Simulation summary

compound, space group, theory, result
InEuF₆, Fm3̄m, r2SCAN shifted to the HSE06 gap, RI (long-wavelength limit) 1.35; optical permittivity ε_opt 1.83; index of refraction at 589 nm 1.36; Abbe number Vd 100; photon energy hν at the 1 per micron onset of direct absorption 5.19 eV; calculated absorption onset energy minus bandgap 0.12 eV
Li8P2Se, Immm, r2SCAN shifted to the HSE06 gap, RI (long-wavelength limit) 2.44; optical permittivity ε_opt 5.97; index of refraction at 589 nm 2.62; long-wavelength Δn 0.068; birefringence at 589 nm 0.101; photon energy hν at the 1 per micron onset of direct absorption 2.94 eV
SnMnCa, P4/nmm, r2SCAN shifted to the HSE06 gap, RI (long-wavelength limit) 4.13; optical permittivity ε_opt 17.1; index of refraction at 589 nm 4.26; long-wavelength Δn 0.269; birefringence at 589 nm 0.102; photon energy hν at the 1 per micron onset of direct absorption 0.57 eV
OsLi₂KBr₈, P1̄, r2SCAN+rVV10 shifted to the HSE06 gap, RI (long-wavelength limit) 2.37; optical permittivity ε_opt 5.64; index of refraction at 589 nm 1.61; long-wavelength Δn 0.260; birefringence at 589 nm 0.864; photon energy hν at the 1 per micron onset of direct absorption 1.20 eV
SnNiCdO₄, Imma, r2SCAN+U shifted to the HSE06 gap, RI (long-wavelength limit) 1.99; optical permittivity ε_opt 3.98; index of refraction at 589 nm 2.06; long-wavelength Δn 0.044; birefringence at 589 nm 0.048; photon energy hν at the 1 per micron onset of direct absorption 3.28 eV
Ag₂SiS₃, C2/c, r2SCAN shifted to the HSE06 gap, RI (long-wavelength limit) 2.50; optical permittivity ε_opt 6.23; index of refraction at 589 nm 2.71; long-wavelength Δn 0.269; birefringence at 589 nm 0.417; photon energy hν at the 1 per micron onset of direct absorption 2.21 eV
ScInGeBr6, P312, r2SCAN+rVV10 shifted to the HSE06 gap, RI (long-wavelength limit) 2.18; optical permittivity ε_opt 4.75; index of refraction at 589 nm 2.32; long-wavelength Δn 0.044; birefringence at 589 nm 0.064; Abbe number Vd 9.9
AgGaSe₂O₆, Pnma, r2SCAN shifted to the HSE06 gap, RI (long-wavelength limit) 1.93; optical permittivity ε_opt 3.71; index of refraction at 589 nm 1.96; long-wavelength Δn 0.103; birefringence at 589 nm 0.112; Abbe number Vd 38
AlNa₃Te₃, P2₁/c, r2SCAN+rVV10 shifted to the HSE06 gap, RI (long-wavelength limit) 2.27; optical permittivity ε_opt 5.17; index of refraction at 589 nm 2.43; long-wavelength Δn 0.033; birefringence at 589 nm 0.045; Abbe number Vd 11
C₁₂H₁₀N₄O₃, P1̄, r2SCAN+rVV10 shifted to the HSE06 gap, RI (long-wavelength limit) 1.87; optical permittivity ε_opt 3.49; index of refraction at 589 nm 1.96; long-wavelength Δn 0.521; birefringence at 589 nm 0.611; Abbe number Vd 9.8
TlCs₄F₅, I4, r2SCAN shifted to the HSE06 gap, RI (long-wavelength limit) 1.62; optical permittivity ε_opt 2.61; index of refraction at 589 nm 1.64; long-wavelength Δn 0.003; birefringence at 589 nm 0.003; Abbe number Vd 43
RhMgKF₆, Imma, r2SCAN shifted to the HSE06 gap, RI (long-wavelength limit) 1.52; optical permittivity ε_opt 2.31; index of refraction at 589 nm 1.54; long-wavelength Δn 0.070; birefringence at 589 nm 0.093; Abbe number Vd 32